Simulation summary

[r2SCAN] rhombohedral Ta2WV2C5 (R3m), neutral missing C atom (Va_C) (site 3 of 5), 40-atom supercell, elemental reference states (remark: doubtful: the cells may differ in a second way, such as a distortion that only some of them made, so their differences needn't come from the stated change): defect formation energy = 0.24 eV
[vdW-DF3-opt2] hexagonal W3Se2Te4 (P-6m2), neutral missing W atom (VW) (next to 6 Te), 36-atom supercell, elemental reference states: defect formation energy = 2.09 eV
[r2SCAN] LaAu9Zn3 (P-1), neutral Zn-on-Au antisite (12-fold site), 26-atom cell, from the pure elements: defect formation energy = -0.06 eV
[PBEsol] tetragonal Cd4AsSe2I (I-42m), neutral missing Cd atom (VCd), 32-atom supercell, elemental reference states: defect formation energy = 2.59 eV
[MACE-MPA-0 (machine-learned potential)] orthorhombic Cu5NiPt2 (Pbam), neutral Ni-on-Cu antisite (NiCu) (site 3 of 3), 32-atom supercell, elemental reference states: defect formation energy = 0.17 eV
[r2SCAN+rVV10] orthorhombic molybdenum tribromide (Pmmn), neutral missing Mo atom (VMo), bromine-rich, 32 atoms/cell (remark: doubtful: it includes the strain energy of another functional's geometry): defect formation energy = -1.34 eV
[r2SCAN] orthorhombic AlPd4La (Cmmm), neutral interstitial La (La_i), 36-atom supercell, elemental reference states: defect formation energy = 2.10 eV
[HSE06] hexagonal AlZnNb4C2 (P-6m2), neutral missing Nb atom (VNb) (site 1 of 2), 32-atom supercell, elemental reference states (remark: doubtful: it includes the strain energy of another functional's geometry): defect formation energy = 4.20 eV
[MACE-MPA-0 (machine-learned potential)] tetragonal AuPd2La5 (I4/mcm), neutral missing La atom (VLa) (14-fold site), 32-atom supercell, elemental reference states: defect formation energy = 0.51 eV
[r2SCAN] monoclinic SnThRb2S4 (P2/m), neutral interstitial Th (Th_i), 32-atom supercell, elemental reference states: defect formation energy = -1.02 eV
[MACE-MPA-0 (machine-learned potential)] VW2GeSi5 (I4mm), neutral Ge-on-Si antisite (site 3 of 5), 36-atom cell, from the pure elements: defect formation energy = 0.81 eV
[r2SCAN] tetragonal Pt2Rh4Sc2B (I4/mmm), neutral missing Pt atom (VPt), 36-atom supercell, elemental reference states: defect formation energy = 2.69 eV
[HSE06] YCu4P2 (P42/mnm), neutral Cu-on-Y antisite, 28-atom cell, from the pure elements (remark: doubtful: it includes the strain energy of another functional's geometry): defect formation energy = 4.05 eV
[r2SCAN+SOC] PdAu2In (P4/mmm), neutral In vacancy, 32-atom cell, from the pure elements: defect formation energy = 1.08 eV
[r2SCAN] ScZr3Rh12 (P4/mmm), neutral Zr-on-Rh antisite (site 4 of 5), 32-atom cell, from the pure elements: defect formation energy = -0.36 eV
[WC] triclinic Ga4In4As3Sb5 (P1), neutral missing Ga atom (VGa) (site 2 of 4), 32-atom supercell, elemental reference states (remark: doubtful: it includes the strain energy of another functional's geometry): defect formation energy = 2.19 eV
[PBEsol] triclinic Pt5SrSb (P-1), neutral missing Sb atom (VSb), 42-atom supercell, elemental reference states: defect formation energy = 3.24 eV
[rVV10] hexagonal ZrHfSbAs (P-6m2), neutral missing Hf atom (VHf), 32-atom supercell, elemental reference states (remark: doubtful: it includes the strain energy of another functional's geometry): defect formation energy = 1.56 eV
[PBEsol] trigonal AlSc5N6 (P-3m1), neutral interstitial O atom (O_i), 48-atom supercell, elemental reference states: defect formation energy = 0.65 eV
[mBEEF] tetragonal AgZr5 (P4/mmm), neutral Zr-on-Ag antisite (ZrAg), silver-rich, 24 atoms/cell (remark: doubtful: it includes the strain energy of another functional's geometry): defect formation energy = 1.24 eV
[vdW-DF-C09] tetragonal Au2Sc3Mg (P4/mmm), neutral missing Sc atom (VSc) (13-fold site), 54-atom supercell, elemental reference states (remark: doubtful: it includes the strain energy of another functional's geometry): defect formation energy = 1.80 eV
[HSE06] tetragonal In5NiMg (P4/mmm), neutral missing Ni atom (VNi), 28-atom supercell, elemental reference states (remark: doubtful: it includes the strain energy of another functional's geometry): defect formation energy = 0.54 eV
[LDA] monoclinic TeAsI (P21/m), neutral As-on-I antisite (AsI), 24-atom supercell, elemental reference states (remark: doubtful: it includes the strain energy of another functional's geometry): defect formation energy = 2.61 eV
[r2SCAN+rVV10] monoclinic Hg3Cd2Te5 (Cm), neutral missing Cd atom (VCd), 30-atom supercell, elemental reference states (remark: doubtful): defect formation energy = 2.23 eV
[HSE06] orthorhombic Co6Fe5Si (Immm), neutral missing Co atom (VCo) (14-fold site), 24-atom supercell, elemental reference states (remark: doubtful: it includes the strain energy of another functional's geometry): defect formation energy = 2.38 eV
[r2SCAN+D3(BJ)-ATM] AgInGeSe4 (I-4), neutral In vacancy, 35-atom cell, from the pure elements: defect formation energy = 3.80 eV
[vdW-DF2] monoclinic SnGeSe2 (P21/c), neutral interstitial O atom (O_i), 32-atom supercell, elemental reference states (remark: doubtful: it includes the strain energy of another functional's geometry): defect formation energy = 0.20 eV
[HSE06] tetragonal Ti2Ba2O5 (P4/mmm), neutral interstitial Ti (Ti_i), 36-atom supercell, elemental reference states (remark: doubtful: it includes the strain energy of another functional's geometry): defect formation energy = 4.55 eV
[LDA] tetragonal Sr2As (I4/mmm), neutral missing Sr atom (VSr) (9-fold site), arsenic-rich, 30 atoms/cell (remark: doubtful: it includes the strain energy of another functional's geometry): defect formation energy = 0.18 eV
[PET-OMat-S (machine-learned potential)] monoclinic Zr3GeSi (C2/m), neutral missing Zr atom (VZr) (next to 2 Ge and 2 Si), 30-atom supercell, elemental reference states: defect formation energy = 2.79 eV
[PET-OMat-S (machine-learned potential)] trigonal titanium(III) sulfide (P-31c), neutral missing S atom (VS), titanium-rich, 40 atoms/cell: defect formation energy = 0.74 eV
[PBEsol] tetragonal AuV (P4/nmm), neutral interstitial C atom (C_i), 32-atom supercell, elemental reference states: defect formation energy = 3.93 eV